Relaxed structures from a DFT study of these cases:
- the reaction Al* + F* + H(Me2amd)(g) → Al(Me2amd)* + HF(g) (Me2amd = N,N'-dimethylacetamidinate) at a top Al atom (originally bonded to 6 F) on α-AlF3(01-12) at its sixfold site
- the reaction Al(Me2amd)* + 2 F* → Al vacancy + AlF2(Me2amd)(g) (Me2amd = N,N'-dimethylacetamidinate) at a top Al atom (originally bonded to 6 F) on α-AlF3(01-12) at its sixfold site
- the reaction Al* + 3 F* → Al vacancy + AlF3(g) at a top Al atom (originally bonded to 6 F) on α-AlF3(01-12) at its sixfold site
- the reaction Al* + 3 F* + H(Me2amd)(g) → Al vacancy + AlF2(Me2amd)(g) + HF(g) (Me2amd = N,N'-dimethylacetamidinate) at a top Al atom (originally bonded to 6 F) on α-AlF3(01-12) at its sixfold site
- the vacancy left by removing a top Al atom (originally bonded to 6 F) and 3 F on α-AlF3(01-12) at its sixfold site
- the etch reaction AlF3(s) + H(Me2amd)(g) → AlF2(Me2amd)(g) + HF(g) (Me2amd = N,N'-dimethylacetamidinate) of bulk AlF3 (R-3c)
- a top Al atom (originally bonded to 6 F) carrying 1 Me2amd (the surface has 1 F fewer; Me2amd = N,N'-dimethylacetamidinate) on α-AlF3(01-12) at its sixfold site

They can include metastable forms and reference structures, such as a clean host or a free molecule. Learned potentials proposed many of the starting structures, and made any amorphous part.

A slab (Al48C4F143H9N2), relaxed in r2SCAN+rVV10 with the first 56 atoms held:
206
Lattice="13.872 0 0 0.5614 13.8607 0 0 0 30" pbc="T T F"
F 6.68 0.451 6
F 13.616 0.451 6.001
F 3.353 3.916 6
F 10.285 3.914 6.001
F 6.958 7.379 6.001
F 13.898 7.383 6
F 3.633 10.847 6
F 10.57 10.849 6
F 1.965 0.369 7.363
F 8.901 0.369 7.363
F 3.991 1.794 7.396
F 10.927 1.794 7.397
F 5.574 3.834 7.363
F 12.509 3.834 7.362
F 0.663 5.26 7.395
F 7.6 5.259 7.396
F 2.246 7.3 7.363
F 9.181 7.299 7.362
F 4.272 8.725 7.396
F 11.207 8.725 7.395
F 5.854 10.765 7.363
F 12.791 10.765 7.363
F 0.944 12.19 7.396
F 7.88 12.19 7.396
Al 0.153 0.141 7.579
Al 7.089 0.141 7.579
Al 3.762 3.606 7.579
Al 10.697 3.606 7.58
Al 0.434 7.072 7.579
Al 7.37 7.071 7.579
Al 4.042 10.536 7.579
Al 10.978 10.537 7.579
Al 3.605 0.18 7.966
Al 10.541 0.18 7.967
Al 0.277 3.646 7.966
Al 7.214 3.645 7.967
Al 3.886 7.111 7.966
Al 10.822 7.111 7.965
Al 0.559 10.576 7.966
Al 7.494 10.576 7.966
F 6.93 1.913 8.076
F 13.866 1.913 8.076
F 2.002 3.298 8.083
F 8.938 3.297 8.086
F 3.603 5.378 8.076
F 10.539 5.378 8.075
F 5.611 6.763 8.085
F 12.546 6.763 8.082
F 7.211 8.843 8.075
F 14.147 8.843 8.077
F 2.283 10.227 8.084
F 9.219 10.228 8.083
F 3.883 12.308 8.076
F 10.819 12.308 8.077
F 5.891 13.693 8.084
F 12.827 13.693 8.084
F 4.137 3.343 9.426
F 11.085 3.335 9.416
F 0.812 6.806 9.424
F 7.75 6.801 9.415
F 4.416 10.271 9.425
F 11.362 10.26 9.418
F 1.101 13.735 9.42
F 8.004 13.76 9.468
F 3.312 0.605 9.621
F 10.236 0.614 9.61
F 6.894 4.048 9.618
F 13.835 4.073 9.615
F 3.567 7.536 9.615
F 10.507 7.539 9.612
F 7.179 10.988 9.615
F 14.118 11 9.617
F 12.404 0.605 10.856
F 0.668 2.023 10.887
F 2.125 4.072 10.879
F 9.066 4.057 10.854
F 4.27 5.486 10.885
F 11.212 5.481 10.868
F 5.732 7.533 10.872
F 12.674 7.529 10.875
F 0.947 8.95 10.888
F 7.885 8.935 10.87
F 2.408 10.996 10.888
F 9.35 10.979 10.87
F 4.556 12.413 10.891
F 11.515 12.403 10.858
F 5.463 0.601 10.958
F 7.604 2.009 10.959
Al 0.275 0.28 11.133
Al 3.879 3.745 11.142
Al 10.813 3.738 11.124
Al 0.552 7.211 11.138
Al 7.486 7.203 11.128
Al 4.165 10.675 11.142
Al 11.099 10.672 11.13
Al 7.218 0.263 11.245
Al 10.691 0.272 11.333
Al 0.414 3.752 11.348
Al 4.021 7.215 11.349
Al 10.958 7.209 11.342
Al 7.635 10.662 11.349
Al 3.747 0.285 11.363
Al 7.35 3.742 11.351
Al 0.694 10.68 11.353
F 10.443 2.039 11.615
F 3.482 2.052 11.617
F 5.591 3.434 11.624
F 12.533 3.429 11.613
F 7.095 5.512 11.587
F 14.035 5.514 11.619
F 2.266 6.891 11.615
F 9.206 6.882 11.607
F 3.767 8.976 11.616
F 10.715 8.972 11.616
F 5.876 10.336 11.612
F 12.815 10.35 11.616
F 7.384 12.403 11.624
F 14.317 12.444 11.615
F 2.546 13.822 11.606
F 9.523 13.778 11.595
F 13.837 0.747 12.878
F 3.559 4.217 12.88
F 10.499 4.222 12.855
F 7.174 7.65 12.868
F 14.112 7.676 12.88
F 3.854 11.139 12.881
F 10.791 11.148 12.868
F 6.979 0.628 12.984
F 11.715 13.846 13.036
F 4.072 0.013 13.088
F 0.805 3.488 13.075
F 7.762 3.565 13.062
F 4.403 6.945 13.072
F 11.357 6.93 13.061
F 8.031 10.345 13.06
F 1.068 10.409 13.081
F 9.122 0.675 14.196
F 4.246 2.165 14.429
F 11.24 2.159 14.38
F 12.662 4.127 14.401
F 5.709 4.162 14.442
F 2.389 7.582 14.422
F 9.337 7.568 14.387
F 4.534 9.078 14.422
F 11.491 9.075 14.386
F 6.01 11.017 14.421
F 1.173 12.545 14.411
F 8.186 12.46 14.394
Al 0.356 0.418 14.524
F 2.1 0.621 14.503
Al 3.974 3.897 14.526
Al 10.919 3.898 14.491
F 0.934 5.622 14.451
F 7.886 5.618 14.478
Al 7.588 7.344 14.515
Al 0.649 7.361 14.527
Al 4.268 10.819 14.526
Al 11.189 10.814 14.512
F 12.93 11.038 14.456
Al 7.443 0.363 14.784
Al 10.761 0.414 14.831
Al 3.916 0.4 14.92
Al 0.547 3.874 14.908
Al 7.482 3.861 14.899
Al 4.156 7.335 14.911
Al 11.092 7.339 14.889
Al 0.831 10.799 14.92
Al 7.785 10.777 14.892
F 5.678 0.079 15.041
F 7.135 2.13 14.979
F 12.576 0.119 15.129
F 0.221 2.068 15.121
F 2.339 3.571 15.112
F 9.314 3.552 15.096
F 3.821 5.542 15.136
F 10.79 5.535 15.121
F 5.953 7.021 15.089
F 12.893 7.034 15.099
F 0.521 9.003 15.149
F 7.466 8.973 15.119
F 2.629 10.502 15.094
F 9.591 10.454 15.113
F 11.048 12.477 15.114
F 4.144 12.451 15.157
F 3.657 0.81 16.519
F 0.213 4.237 16.502
F 7.249 4.208 16.519
F 3.868 7.747 16.499
F 10.799 7.75 16.476
F 7.485 11.08 16.505
F 0.556 11.233 16.507
N 8.028 0.271 16.635
N 10.277 0.98 16.571
H 12.227 1.759 16.696
H 6.837 13.07 17.079
C 9.092 0.841 17.199
C 11.305 1.764 17.267
H 11.008 2.812 17.405
C 7.465 13.817 17.545
H 6.293 0.838 17.76
H 11.543 1.363 18.253
H 7.822 13.378 18.474
C 8.999 1.376 18.602
H 9.399 2.387 18.635
H 7.98 1.416 18.962
H 9.592 0.771 19.292

A slab (Al48C4F143H9N2), relaxed in r2SCAN+rVV10 with the first 56 atoms held:
206
Lattice="13.872 0 0 0.5614 13.8607 0 0 0 30" pbc="T T F"
F 6.68 0.451 6
F 13.616 0.451 6.001
F 3.353 3.916 6
F 10.285 3.914 6.001
F 6.958 7.379 6.001
F 13.898 7.383 6
F 3.633 10.847 6
F 10.57 10.849 6
F 1.965 0.369 7.363
F 8.901 0.369 7.363
F 3.991 1.794 7.396
F 10.927 1.794 7.397
F 5.574 3.834 7.363
F 12.509 3.834 7.362
F 0.663 5.26 7.395
F 7.6 5.259 7.396
F 2.246 7.3 7.363
F 9.181 7.299 7.362
F 4.272 8.725 7.396
F 11.207 8.725 7.395
F 5.854 10.765 7.363
F 12.791 10.765 7.363
F 0.944 12.19 7.396
F 7.88 12.19 7.396
Al 0.153 0.141 7.579
Al 7.089 0.141 7.579
Al 3.762 3.606 7.579
Al 10.697 3.606 7.58
Al 0.434 7.072 7.579
Al 7.37 7.071 7.579
Al 4.042 10.536 7.579
Al 10.978 10.537 7.579
Al 3.605 0.18 7.966
Al 10.541 0.18 7.967
Al 0.277 3.646 7.966
Al 7.214 3.645 7.967
Al 3.886 7.111 7.966
Al 10.822 7.111 7.965
Al 0.559 10.576 7.966
Al 7.494 10.576 7.966
F 6.93 1.913 8.076
F 13.866 1.913 8.076
F 2.002 3.298 8.083
F 8.938 3.297 8.086
F 3.603 5.378 8.076
F 10.539 5.378 8.075
F 5.611 6.763 8.085
F 12.546 6.763 8.082
F 7.211 8.843 8.075
F 14.147 8.843 8.077
F 2.283 10.227 8.084
F 9.219 10.228 8.083
F 3.883 12.308 8.076
F 10.819 12.308 8.077
F 5.891 13.693 8.084
F 12.827 13.693 8.084
F 4.136 3.344 9.426
F 11.084 3.335 9.417
F 0.812 6.805 9.424
F 7.749 6.801 9.416
F 4.416 10.271 9.424
F 11.363 10.259 9.417
F 1.1 13.736 9.42
F 8.004 13.76 9.469
F 3.312 0.607 9.619
F 10.237 0.615 9.609
F 6.896 4.047 9.619
F 13.836 4.073 9.615
F 3.567 7.536 9.614
F 10.506 7.539 9.612
F 7.179 10.988 9.615
F 14.118 11 9.617
F 12.405 0.605 10.855
F 0.668 2.023 10.889
F 2.126 4.071 10.88
F 9.065 4.056 10.858
F 4.269 5.486 10.884
F 11.212 5.481 10.866
F 5.732 7.532 10.873
F 12.673 7.529 10.873
F 0.947 8.95 10.888
F 7.884 8.935 10.871
F 2.408 10.995 10.887
F 9.35 10.978 10.869
F 4.555 12.413 10.887
F 11.516 12.402 10.856
F 5.464 0.601 10.961
F 7.605 2.009 10.957
Al 0.275 0.28 11.133
Al 3.88 3.745 11.143
Al 10.813 3.738 11.125
Al 0.551 7.211 11.138
Al 7.486 7.203 11.13
Al 4.165 10.675 11.14
Al 11.099 10.671 11.129
Al 7.22 0.265 11.249
Al 10.692 0.272 11.332
Al 0.414 3.751 11.349
Al 4.021 7.215 11.348
Al 10.958 7.208 11.342
Al 7.635 10.663 11.35
Al 3.747 0.285 11.359
Al 7.35 3.741 11.355
Al 0.695 10.68 11.353
F 10.444 2.038 11.615
F 3.481 2.052 11.616
F 5.591 3.434 11.625
F 12.533 3.429 11.614
F 7.096 5.511 11.59
F 14.035 5.514 11.619
F 2.265 6.89 11.614
F 9.206 6.882 11.607
F 3.767 8.976 11.615
F 10.716 8.971 11.614
F 5.876 10.337 11.611
F 12.815 10.35 11.615
F 7.385 12.404 11.626
F 14.317 12.443 11.616
F 2.546 13.822 11.603
F 9.525 13.777 11.595
F 13.838 0.745 12.88
F 3.562 4.219 12.88
F 10.499 4.226 12.854
F 7.173 7.65 12.87
F 14.11 7.674 12.879
F 3.853 11.14 12.878
F 10.791 11.146 12.864
F 6.988 0.637 12.986
F 11.72 13.844 13.034
F 4.066 0.009 13.083
F 0.804 3.489 13.076
F 7.758 3.558 13.069
F 4.404 6.944 13.07
F 11.356 6.928 13.06
F 8.031 10.342 13.06
F 1.07 10.409 13.081
F 9.124 0.67 14.2
F 4.242 2.163 14.419
F 11.231 2.158 14.366
F 12.66 4.123 14.408
F 2.387 7.58 14.411
F 9.335 7.566 14.388
F 4.533 9.078 14.415
F 11.49 9.072 14.378
F 6.01 11.015 14.417
F 1.17 12.545 14.418
F 8.191 12.46 14.382
Al 0.355 0.419 14.528
F 2.099 0.62 14.504
Al 3.975 3.895 14.527
Al 10.917 3.899 14.491
F 5.711 4.152 14.457
F 0.933 5.62 14.453
F 7.88 5.617 14.481
Al 7.586 7.345 14.518
Al 0.648 7.36 14.526
Al 4.268 10.818 14.524
Al 11.189 10.81 14.509
F 12.931 11.032 14.455
Al 7.45 0.358 14.795
Al 10.767 0.412 14.824
Al 3.915 0.4 14.91
Al 0.549 3.872 14.909
Al 7.486 3.857 14.911
Al 4.153 7.337 14.908
Al 11.091 7.338 14.889
Al 0.831 10.796 14.921
Al 7.784 10.781 14.892
F 5.679 0.077 15.014
F 7.15 2.122 15.008
F 12.578 0.128 15.136
F 0.224 2.07 15.121
F 2.342 3.571 15.113
F 9.316 3.555 15.101
F 3.822 5.543 15.133
F 10.791 5.537 15.122
F 5.95 7.026 15.092
F 12.893 7.033 15.099
F 0.523 8.999 15.148
F 7.467 8.976 15.125
F 2.63 10.501 15.094
F 9.591 10.453 15.114
F 11.053 12.472 15.103
F 4.144 12.45 15.154
F 3.673 0.805 16.512
F 0.219 4.231 16.504
F 7.257 4.212 16.528
F 3.854 7.756 16.491
F 10.798 7.76 16.473
F 7.483 11.11 16.5
F 0.556 11.22 16.51
N 10.294 0.93 16.574
H 12.089 2.031 16.592
N 8.042 0.213 16.651
H 6.658 13.351 17.022
C 9.148 0.672 17.237
C 11.328 1.692 17.293
C 7.487 13.768 17.573
H 10.916 2.578 17.782
H 11.854 1.096 18.042
H 6.576 0.806 18.087
H 7.772 13.012 18.302
C 9.115 0.93 18.719
H 8.514 1.821 18.921
H 10.099 1.074 19.145
H 8.639 0.105 19.242
